Calculated properties

Pb5Sn3 in P4/mmm, tetragonal by PBEsol (remark: doubtful) -> average DOS within approximately ±0.2 eV of the Fermi level 0.400 states/eV per atom
Ca8Cu in Fm-3m, cubic by SG4 -> average volume per atom 38 Å³ per atom
Mn2NiIn3 in P4/mmm, tetragonal by vdW-DF-cx -> calculated energy gap 0.0 eV
Cu2AuSn in P4/mmm, tetragonal by PET-OMat-S (machine-learned potential) (remark: without LO-TO splitting) -> highest Γ-point phonon frequency 169 cm-1
indium gallium zinc oxide in R3m, rhombohedral, (11-20) plane strained biaxially by +1.5% by r2SCAN+D4 -> calculated energy gap 1.6 eV; vs measured: unstrained InGaZnO4 (phase not stated): band gap 3.4 eV
Ir4Co5Ni in P4/mmm by r2SCAN -> total magnetic moment per atom 1.4 μB per atom
TaV7 in I4/mmm, +1.5% shear strain between [001] and [100] by HSE06 -> calculated energy gap 0.0 eV
rhombohedral Ba2BiTaO6, at 6 gigapascals by PBEsol -> min. optical phonon freq. at Γ (imag. as negative) 26.47 cm-1, average electronic part of the relative permittivity 5.718, n_avg (long-wavelength limit, mean over directions) 2.391, linear birefringence (e-ray index minus o-ray index) -0.031